Calculated properties

* rhombohedral CsN4ScZr2 in #166: DFT (r2SCAN) share of the equilibrium shape on its main form of face 73 %, elongation of the equilibrium shape 1, sphericity of the equilibrium shape 0.51, formation energy of a 5 nm particle -1.524 eV per atom
* trigonal Al4Hf6N13Na2Rb in #164: r²SCAN+rVV10 share of the equilibrium shape on its main form of face 64 %, elongation of the equilibrium shape 1, formation energy of a 5 nm particle -1.473 eV per atom
* triclinic Na2Ni3O7 in #2: r²SCAN+U share of the equilibrium shape on its main form of face 31 %, flatness of the equilibrium shape 1.84, elongation of the equilibrium shape 1.03, sphericity of the equilibrium shape 0.86
* hexagonal Ge7N12Nb3 in #193: DFT (r2SCAN) share of the equilibrium shape on its main form of face 87 %, elongation of the equilibrium shape 1
* trigonal As18InSi54 in #164: DFT (r2SCAN) share of the equilibrium shape on its main form of face 92 %, elongation of the equilibrium shape 1
* KNaZnB2O5 in P-1: DFT (r2SCAN) share of the equilibrium shape on its main form of face 41 %, flatness of the equilibrium shape 1.29, elongation of the equilibrium shape 2.16, sphericity of the equilibrium shape 0.78
* tetragonal ordered K0.5Na0.5SrTiTaN4 in #99: DFT (r2SCAN) share of the equilibrium shape on its main form of face 67 %, elongation of the equilibrium shape 1, formation energy of a 5 nm particle -1.195 eV per atom
* hexagonal Hf5N6Rb in #187: DFT (r2SCAN) share of the equilibrium shape on its main form of face 78 %, elongation of the equilibrium shape 1
* orthorhombic GeMo3O12Sn2 in #62, face: (0 3 1): DFT (r2SCAN) share of the equilibrium shape on its main form of face 77 %, flatness of the equilibrium shape 1.15, share of the equilibrium shape on {031} 0.0 %
* Hf12HgTl2Pb4B6Bi3 in Pmm2: r²SCAN+rVV10 share of the equilibrium shape on its main form of face 71 %, mean surface energy of the equilibrium shape 0.78 J/m²
* orthorhombic Hf6NZr3 in #36: DFT (r2SCAN) (remark: 37% if the elements aren't told apart) share of the equilibrium shape on its main form of face 25 %
* monoclinic KLi2O12Si4Ta in #5: DFT (r2SCAN) share of the equilibrium shape on its main form of face 72 %
* trigonal Co2CuHO4 in #150: r²SCAN+U share of the equilibrium shape on its main form of face 54 %, elongation of the equilibrium shape 1
* GaSi18As6 in P-31m: DFT (r2SCAN) share of the equilibrium shape on its main form of face 77 %, elongation of the equilibrium shape 1
* triclinic CdI2Se3 in #2: DFT (r2SCAN) share of the equilibrium shape on its main form of face 37 %
* orthorhombic Fe19Ga3GeTe4 in #25: DFT (r2SCAN) (remark: 65% if the elements aren't told apart) share of the equilibrium shape on its main form of face 33 %
* monoclinic Ca3La2O14Sb3 in #12: DFT (r2SCAN) (remark: 62% if the elements aren't told apart) share of the equilibrium shape on its main form of face 41 %
* rhombohedral CsHf2N8Y3Zr2 in #166: r²SCAN+rVV10 share of the equilibrium shape on its main form of face 72 %, elongation of the equilibrium shape 1, sphericity of the equilibrium shape 0.59, formation energy of a 5 nm particle -1.735 eV per atom
* monoclinic F4H10Ni12O16Zn in #8: r²SCAN+U share of the equilibrium shape on its main form of face 34 %
* monoclinic O11V2W2 in #12: DFT (r2SCAN) share of the equilibrium shape on its main form of face 48 %, sphericity of the equilibrium shape 0.71
* CaN9 in P-1: DFT (r2SCAN) (remark: with most of the surface rearranged) share of the equilibrium shape on its main form of face 44 %, formation energy of a 5 nm particle -0.136 eV per atom
* trigonal Br2Ge3I4 in #164: r²SCAN+D4 share of the equilibrium shape on its main form of face 39 %, flatness of the equilibrium shape 1.62, elongation of the equilibrium shape 1, sphericity of the equilibrium shape 0.89, formation energy of a 5 nm particle -0.345 eV per atom
* monoclinic CsLa24O36 in #12: DFT (r2SCAN) share of the equilibrium shape on its main form of face 81 %, flatness of the equilibrium shape 7.93, elongation of the equilibrium shape 1.04
* monoclinic CuNbO3 in #12: DFT (r2SCAN) share of the equilibrium shape on its main form of face 43 %, flatness of the equilibrium shape 1.05, elongation of the equilibrium shape 1.21, sphericity of the equilibrium shape 0.88, formation energy of a 5 nm particle -2.070 eV per atom